| compound | symmetry | functional | remark | result |
|---|---|---|---|---|
| LiSrN | P4_2/mmc | PBE | - | Voigt–Reuss–Hill shear modulus 28.29 GPa; VRH Young's modulus 72.36 GPa; elastic constant C11 110.5 GPa; elastic constant C12 22.38 GPa; elastic constant C13 29.40 GPa |
| Ni3InBi | P-6m2 | MACE-MPA-0 (machine-learned potential) | - | Voigt–Reuss–Hill shear modulus 38.84 GPa; VRH Young's modulus 103.1 GPa; elastic constant C11 152.3 GPa; elastic constant C12 95.96 GPa; elastic constant C13 47.20 GPa; elastic constant C33 207.8 GPa |
| ordered In0.5Ga0.5Te | P-6m2 | vdW-DF-cx | - | Voigt–Reuss–Hill shear modulus 16.57 GPa; VRH Young's modulus 41.92 GPa; elastic constant C11 66.24 GPa; elastic constant C12 23.09 GPa; elastic constant C13 14.27 GPa |
| LaIn3 | Pm-3m | PET-OMat-S (machine-learned potential) | - | Voigt–Reuss–Hill shear modulus 25.09 GPa; VRH Young's modulus 64.05 GPa; elastic constant C11 79.16 GPa; elastic constant C12 31.98 GPa; elastic constant C44 26.15 GPa; polycrystalline Poisson's ratio ν (Hill average) 0.276 |
| WGeSi | I4mm | PET-OMat-S (machine-learned potential) | - | Voigt–Reuss–Hill shear modulus 138.1 GPa; VRH Young's modulus 332.9 GPa; elastic constant C11 325.9 GPa; elastic constant C12 136.8 GPa; elastic constant C13 91.96 GPa; elastic constant C33 404.0 GPa |
| WRu3 | Pm-3m | PET-OMat-S (machine-learned potential) | - | Voigt–Reuss–Hill shear modulus 155.2 GPa; VRH Young's modulus 395.4 GPa; elastic constant C11 419.6 GPa; elastic constant C12 227.4 GPa; elastic constant C44 214.1 GPa; polycrystalline Poisson's ratio ν (Hill average) 0.274 |
| TaW6Mo | R-3m | PET-OMat-S (machine-learned potential) | - | Voigt–Reuss–Hill shear modulus 123.7 GPa; VRH Young's modulus 323.0 GPa; elastic constant C11 436.2 GPa; elastic constant C12 191.7 GPa; elastic constant C13 202.1 GPa; elastic constant C33 428.3 GPa |
| ordered InP0.5As0.5 | P3m1 | LDA | doubtful: the k-mesh, or the interpolation on it, may be too coarse | Voigt–Reuss–Hill shear modulus 25.36 GPa; VRH Young's modulus 67.12 GPa; elastic constant C11 100.4 GPa; elastic constant C12 55.62 GPa; polycrystalline Poisson's ratio ν (Hill average) 0.323; theoretical Vickers hardness (Hv, empirical model) 3.829 GPa |